Computed values

crystal & symmetry & system & theory & remark & result & expt. \\
\hline
Ba$_2$CaMoO$_6$ & No. 225 & - & r²SCAN & - & enthalpy of formation -3.0 eV per atom & - \\
Y8MnSc23O48 & P1 & element: Mn, hole: whole & r2SCAN, with a whole hole & - & first inflection point of the Mn K-edge with a full core hole 6552.9 eV; full-core-hole first-peak position in Mn 1s XAS 6560.0 eV; Mn K-edge XANES first-peak cross section (full core hole) 0.0553 Mb; position of the manganese K-edge absorption maximum in the full core-hole (FCH) approximation 6560.0 eV & - \\
Na$_2$UGeO$_6$ & No. 11 & - & r2SCAN+rVV10 & - & theoretical density 5.14 g/cm3; energy above the lowest-energy combination of other phases 64 meV per atom; E$_{coh}$ 5.44 eV per atom & - \\
Li$_2$MgZnN$_2$ & No. 160 & - & HSE06 & - & magnetic moment 0.0 μB/atom & - \\
La$_5$In$_3$ & No. 140 & - & r2SCAN+rVV10 & - & magnetic moment 0.1 μB/atom & - \\
Zr$_5$Al & No. 65 & - & r²SCAN & - & B$_0$ 98 GPa & - \\
delafossite cuprous chromite & - & - & r2SCAN+U, Reuss's bound at 300 K & - & Reuss-averaged bulk modulus at 300 K from r2SCAN with a Hubbard U correction 153.7 GPa & bulk modulus 156 GPa (delafossite, powder, 298 K, 3rd-order Birch-Murnaghan fit, high-pressure XRD) \\
hafnium titanate & No. 13 & - & r2SCAN+U & - & theoretical density 7.64 g/cm3 & HfTiO4 (Pbcn): density 7.21 g/cm³ \\
SrMgCo(PO$_4$)$_2$ & No. 2 & - & r2SCAN+U & - & enthalpy of formation -2.7 eV per atom & - \\
NaYbSe$_2$ & No. 166 & (0001) face & r2SCAN+rVV10 & - & work function Φ 3.3 eV & - \\
Nb5Ir7 & Pmm2 & - & r²SCAN & - & enthalpy of formation -0.5 eV per atom & - \\
ZrSnTe$_4$ & No. 36 & - & r²SCAN & - & conduction-band density of states effective mass 0.76 mₑ; valence-band DOS effective mass 0.66 mₑ; ⟨m$_h$*⟩ (r²SCAN) 0.43 mₑ; minimum CB to CB+1 separation ΔE$_{min}$ around the CBM 0.00 eV; electron effective mass in the lightest direction 0.32 mₑ; m*$_e$ along the heaviest axis 0.52 mₑ & - \\
LuYO3 & Pnma & (100) surface & HSE06, as a correction to r2SCAN+rVV10 & about 0.4 eV more on a face of like energy & IP (HSE06) 6.47 eV; electron affinity χ of the lowest-energy surface calculated with HSE06 0.30 eV & - \\
Cd2Sn2Sb3P & C2 & - & derived from HSE06, and from the study of doping limits (r2SCAN, against HSE06's band edges) & - & Fermi energy range ΔE$_F$ between the two doping limits 0.94 eV & - \\
Zr2CN & R-3m & dilute Mo solute & r²SCAN & - & heat of solution of molybdenum on the zirconium sublattice 0.63 eV; E$_{sol}$(Mo_Zr) at the solubility limit 0.95 eV; misfit volume of substitutional molybdenum on the zirconium sublattice -4.3 Å3 & - \\
Ba$_4$HfO$_6$ & No. 167 & - & r²SCAN & without LO-TO splitting & top zone-centre optical mode 583 cm⁻¹ & - \\
CuGaSiSe$_4$ & No. 82 & - & r2SCAN+rVV10 & - & volume per atom 22 Å^3/atom & - \\
Sr$_{23}$GeNb$_4$O$_{32}$ & No. 8 & - & r²SCAN & - & enthalpy of formation -2.9 eV per atom & - \\
YCoGa & No. 62 & - & r²SCAN & - & B$_0$ 80 GPa & - \\
Sr$_2$AlCrAsO$_3$ & No. 129 & - & r²SCAN & - & B$_0$ 99 GPa & - \\
barite-type barium manganate & - & (110) face & r²SCAN & - & γ$_{surf}$ 0.4 J/m^2 & - \\
HfTiAs & No. 139 & - & r²SCAN & - & theoretical density 9.67 g/cm3; energy above the lowest-energy combination of other phases 6 meV per atom; E$_{coh}$ 5.63 eV per atom; electronic density of states at the Fermi level N(E$_F$) 0.44 per eV per atom & - \\
Co$_4$Ga$_3$Ge & No. 229 & - & r²SCAN & - & B$_0$ 187 GPa & - \\
shandite Co$_3$InSnS$_2$ & - & - & r²SCAN & - & ε$_{elec}$ from r2SCAN 30.37 & - \\
Sc$_2$TiO$_5$ & No. 36 & Mg substituting for Sc (Mg$_{\mathrm{Sc}}$) & the study of a defect (r2SCAN, against HSE06's band edges) & - & ΔH$_f$ of the defect at E$_F$ = E$_{VBM}$ + E$_g$/2 in its most favorable growth limit 0.51 eV & - \\
RbNpO3 & Pm-3m & - & r2SCAN+rVV10 & - & volume per atom 16 Å^3/atom & - \\
Zr$_5$Mo & No. 12 & (101) face & r²SCAN & - & γ$_{surf}$ 1.6 J/m^2 & - \\
Fe$_4$CoAlB$_2$ & No. 140 & - & r²SCAN & - & maximum magnetic moment on an individual atom 2.43 Bohr magnetons; saturation magnetic polarisation J$_s$ 1.58 T; Fermi-level spin polarization magnitude 55 %; energy of the lowest non-ferromagnetic order relative to the ferromagnetic state 33 meV per magnetic atom & - \\
CaCu$_2$In & No. 194 & - & r²SCAN & - & enthalpy of formation -0.2 eV per atom & - \\
W15FeB16 & C2 & (001) surface & r²SCAN & - & work function Φ 4.7 eV & - \\
Hf$_4$CuGe$_4$ & No. 12 & (112) face & r²SCAN & - & γ$_{surf}$ 1.5 J/m^2 & - \\
tetragonal pentatungsten trisilicide & - & - & r²SCAN & - & enthalpy of formation 0.0 eV per atom & formation enthalpy -170 kJ/mol \\